DFT results

Task: estimate the PBE0 result for Al₂PSb (space group No. 26) (+0.5% equibiaxial strain in (001)).
Answer: calculated E_g (direct) 2.100 eV

Q: What does HSE06+D3 give for elemental sulfur (space group No. 67) (at 8 gigapascals)?
A: The calculated E_g (direct) is 0.992 eV.

Q: What does GLLB-SC give for Sr3Al2As3P (space group C2) (-2.4% uniaxial strain along [100])?
A: The calculated E_g (direct) is 2.702 eV.

Q: What does HSE give for tungstia (space group No. 14) (shear strain of +1.2% between the [001] and [010] directions)?
A: The calculated E_g (direct) is 3.017 eV.
Measurements on unstrained WO3 (monoclinic, P21/c) find a band gap of 2.8 eV.

Q: What does HSE give for ZnHgMg₄Te₆ (space group No. 156) (cell parameters taken from Cd₄HgZnTe₆)?
A: The calculated E_g (direct) is 1.425 eV.

Q: What does HISS give for dibarium germanate (space group No. 139) (uniaxially strained by +2% along [001])?
A: The calculated E_g (direct) is 5.593 eV, the ΔE vs. the undeformed cell is 2.221 meV atom⁻¹ and the σ_uniaxial (tensile > 0) is 2.328 GPa.

Q: What does GW (G0W0 from r2SCAN) give for SnSrSb₂O₈ (space group No. 12)?
A: The calculated E_g (direct) is 4.002 eV.

Task: estimate the N12-SX result for Zn₂MgSSe₂ (space group No. 119) (+3% biaxial strain parallel to (100), zero out-of-plane strain).
Answer: calculated E_g (direct) 2.822 eV